DFT results

| compound | symmetry | system | theory | remark | result |
|---|---|---|---|---|---|
| MoH2(EtCp)2 adsorbed on Mo(110) precovered with 9.1 CO per nm² | - | 1.75 nm² cell | optB88-vdW//rev-vdW-DF2 | the same calculation in rev-vdW-DF2 missed its lab check on clean surfaces; an adsorbate's ring lies on the surface, and has nearly left its metal; an adsorbed state may be short-lived | adsorption energy E_ads (negative = bound) -2.92 eV |
| Ir(111), with a quarter layer of O in fcc hollows (2×2) | - | band of the symmetric C-H stretch of CH3 bonded to C (one mode per cell) at the reacting site after the step Ru(EtCp)2 → C14H17Ru* + H* (Ru(EtCp)2 dissociates at a C-H bond of an ethyl's CH3), 1.0 nm² cell | rev-vdW-DF2 | such values missed their lab check in r2SCAN+rVV10; the product may have lower forms | harm. freq. 2931 cm-1 |
| adsorbate-free β-Si3N4(0001) | - | Cl atom (in Cl2HSi; bonded to Si, and to Si of the surface) of reacted SiHCl3 (split into Cl2HSi (on N and Si) and Cl (on Si)), adsorbed at an areal density of 0.67/nm² | r2SCAN ΔSCF on r2SCAN+rVV10 geometries | its lab check passed, but had no case like this; the surface is metastable, as it has a lower form; other products may be lower | Cl 2p3/2 core ionization energy (relative to the vacuum level of the surface with no adsorbate, calibrated using one experimental peak) 206.51 eV |
| one Pt atom on unsupported 1H-MoS2 monolayer at 2% biaxial tensile strain with a closest pair of S vacancies split between the two faces | - | - | RPBE on r2SCAN+rVV10 geometries | the same calculation in r2SCAN+rVV10 missed its lab check | E_bind at the most favourable binding site, free-atom reference, positive when bound 4.55 eV; energy of the most strongly bound site measured from the adatom state on the pristine sheet -2.26 eV |
| low-cristobalite SiO2(101) with 4.9 NH2 per square nanometre | - | etch step (*O)3Si(NH2) + HF(g) + H2O(g) → (*O)2SiF(NH2) + *OH + H2O(g) (HF breaking the Si-O back bond, with H2O as the proton's relay), 1.63 nm² surface cell | RPBE//r2SCAN+rVV10 | r2SCAN+rVV10 missed its lab check on barriers; a better way to the gas may need less; a lower path may exist; the surface is metastable, as it has a lower form | overall activation energy (maximum energy rise from any state to any later state, desorption included) 1.83 eV |
| (NH2 + H)/GaN(10-10) (one Ga-NH2 bond per top Ga, one N-H bond per top N) | - | surface N atom (bonded to 2 H and Ga, and to Mo of the adsorbate; 0.1 Å above the adsorbate-free surface's top heavy atom) beside intact adsorbed MoO2Cl2, adsorbed at an areal density of 1.01/nm² | r2SCAN ΔSCF on r2SCAN+rVV10 geometries | its lab check passed, but had no case like this | N 1s core ionization energy (relative to the vacuum level of the surface with no adsorbate, calibrated using one experimental peak) 402.29 eV; ΔE_B(N 1s) relative to the substrate line 1.22 eV; initial-state term of ΔE_B(N 1s) relative to the substrate line -0.03 eV; final-state relaxation term in BE(N 1s) − BE(substrate N 1s) 1.25 eV |
| wurtzite AlN | P63mc, hexagonal | complex formed by a substitutional B impurity at the Al site and a substitutional Mg impurity at the Al site, charge +1, spin 1, about Cs symmetry, nucleus: Al with 4 N at 1.87 to 1.91 Å, 5.88 Å from the atom with the most spin, mean of 2 alike | HSE06 hybrid DFT | - | ²⁷Al nuclear quadrupole coupling constant (NQCC) 5.34 MHz; η_Q 0.57; spin density integrated over the atom's Voronoi cell -0.004 electrons; s-projected spin magnetization within the atom's PAW sphere -0.003 electrons; local p-channel spin population (PAW-sphere projection) -0.005 electrons; atomic d spin population ρ_d (PAW sphere) 0.003 electrons |
| CoSi2(111) (Si/Co/Si trilayer termination) + 3.6 S/nm² (adsorbed on the bare surface) | - | reaction H2S(g) → S(surface) + H2(g), 1.10 nm² surface cell | RPBE//r2SCAN+rVV10 | not checked against measurements; a rebuilt layer, which a real surface needn't reach | mean reaction energy between zero coverage and this coverage -0.78 eV |
| H/Ge(100)-(2×1) at 1 ML coverage (one H on each dimerized Ge) | - | gain peak (mostly the C-H stretch of CH3 bonded to N; the lower in wavenumber of 2 such) in the infrared difference spectrum (after less before, reacting groups only, field normal to the surface, 20 cm-1 line width) of the step Ge-H* + Hf(NEtMe)4 → Ge-NEtMe* + HfH(NEtMe)3, cell area 1.3 nm² | r2SCAN+rVV10 | the product may have lower forms | harm. freq. 2930 cm-1 |
| a-HfO2 on a-SiO2 | - | O atom (bonded to 3 Hf at 2.06 to 2.11 Å; 3.9 Å from the defect's centre; 2.1 Å into the amorphous HfO2 from the interface) at interstitial H (charge +1; 5.8 Å into the amorphous HfO2 from the interface) in a stack | PBEsol ΔSCF on HSE06 geometries | atoms' shifts narrowly missed their lab check; one small model of the interface | ΔBE(O 1s) vs. the interior mean of defect-free amorphous HfO2 0.17 eV; O 1s initial-state shift with respect to the average binding energy in the interior of the amorphous HfO2 without the defect 0.15 eV; ΔBE(O 1s), final-state component, w.r.t. avg. BE inside defect-free a-HfO2 0.02 eV |
| Al3 Ru2 | I4/mmm, tetragonal | substitutional Sn impurity at the Ru site | optB86b-vdW on r2SCAN geometries | not checked against measurements | Sn impurity formation energy, referenced to bulk Sn and bulk Ru 2.71 eV |
| amorphous InGaO_x (In/Ga = 1/5) | - | O atom (neighbours Ga at 1.83 Å (which has 3 O), Ga at 1.87 Å (4 O), In at 2.22 Å (5 O); 2.12 Å from the defect) at an O vacancy holding one H (charge +1; as H on metal; the missing O was bonded to 1 In and 2 Ga; nearest metals Ga at 1.6 Å, Ga at 2.0 Å, In at 2.5 Å, Ga at 3.3 Å and Ga at 3.6 Å) | r2SCAN ΔSCF | not checked against measurements; a learned potential made the glass; without the cell's charged background, about 0.2 eV higher per unit of positive charge | O 1s BE shift vs. mean O BE of the defect-free film 0.29 eV |
| a free-standing (011) film of 8 cation layers cut from monoclinic (P21/c) Hf0.5Zr0.5O2 | - | Hf and Zr in alternate planes, with 1 HF taken up on each face per 38 Å² cell | r2SCAN+rVV10 | not checked against measurements; sensitive to the arrangement of H | mean bond length of F bound to 1 cation (at the face with the higher vacuum level) 1.93 Å; mean Bader charge of F bound to 1 cation (at the face with the higher vacuum level) -0.72 e; average bond length d_avg of O coordinated to 3 metal atoms at the surface with higher E_vac 2.11 Å; Bader charge averaged over O atoms bound to 3 cations on the face of higher vacuum level -1.31 e; average bond length of OH bonded to 2 cations on the surface with the higher vacuum level 2.19 Å; mean Bader charge on OH coordinated to 2 cations on the higher-vacuum-level side -0.67 e |
| aqueous conversion of [Ce(C9H6NO)(H2O)6]²⁺ (square antiprismatic, doublet, ligand bound by 1 phenolic O and 1 ring N) to [Ce(C9H6NO)(H2O)8]²⁺ (tricapped trigonal prismatic, doublet, ligand bound by 1 phenolic O) | - | balanced by liquid water; ligand, in any protonation state: 8-hydroxyquinolinate | LC-ωPBE-D3(BJ)/SMD//B3LYP-D4 with no outer waters | not checked against measurements | ΔG° at 25 °C 32.2 kJ mol⁻¹ |
| Ar solute at the Σ7(21-30)[0001] STGB in hcp Ru | - | substitutional at the most compressed Ru site, one solute per 0.61 nm² | r2SCAN meta-GGA | this method missed its lab check | segregation energy ΔE_seg from a bulk Ru substitutional site (negative if bound) -1.96 eV |
| near-interfacial V_O defect with one H atom added, a-La2O3 on a-SiO2 | - | at a depth of 3.1 Å in amorphous La2O3 from interface 1 | HSE06 hybrid DFT | one site in one model; this method missed its lab check | isotropic hyperfine coupling constant A_iso of the 139La nucleus with the most spin density, charge state 0 144.5 MHz |